Computed values

[r²SCAN+D3(BJ)] Ga2Al2GeO8 [C2/m], (001) surface, 22.9 Å film (remark: doubtful: it includes the strain energy of another functional's geometry): surface energy per unit area = 1.83 J/m2
[WC] Ge3Si [R3m, rhombohedral]: theoretical largest spacing between adjacent energy levels near the Fermi level = 0.381 eV, theoretical energy gap between occupied and unoccupied states = 0.381 eV
[GGA-PBEsol] BaSrZrTiO6 [F-43m] (remark: doubtful): m_h* (harmonic average over directions) = 1.191 m_e
[GGA-PBE] CaF2(010) [Pnma, orthorhombic], thickness t = 5.3 Å: E_vac − E_CBM = 1.57 eV
[PBE+D3] Ga3Al3As5Sb [P3m1], neutral Al interstitial, 36-atom cell, from the pure elements (remark: doubtful: it includes the strain energy of another functional's geometry): ΔE_f = 2.28 eV
[HSE06@PBE] CdBiS2Cl [Pnma, orthorhombic]: theoretical E_g = 2.89 eV
[DFT-LDA] Ge8S2Se3Te3 [Pm, monoclinic], point defect V_Se⁰ (site 2 of 3), 32-atom supercell, referenced to the pure elements (remark: doubtful: it includes the strain energy of another functional's geometry): ΔE_f = 2.50 eV
[GGA-PBE] Ni2CdPb [P-6m2, hexagonal]: heat of formation = 0.03 eV per atom
[PET-OMAD-S (machine-learned potential)] NbMoB4 [Immm]: heat of formation = -0.55 eV per atom
[PET-OMAD-S (machine-learned potential)] ZrWC2 [P-6m2, hexagonal]: incompressibility = 257 GPa
[GGA-PBE] Na2CuInP2(001) [P-4m2, tetragonal], thickness t = 21.3 Å: ⟨d_NN⟩ = 2.736 angstrom, slab thickness d between the centres of the outermost atoms = 19.18 angstrom, shortest interatomic distance d_min = 2.586 angstrom
[DFT-LDA] Sb6SSe4Te4 [Cm, monoclinic], point defect V_Sb⁰ (site 1 of 4), 30-atom supercell, referenced to the pure elements (remark: doubtful: it includes the strain energy of another functional's geometry): ΔE_f = 1.92 eV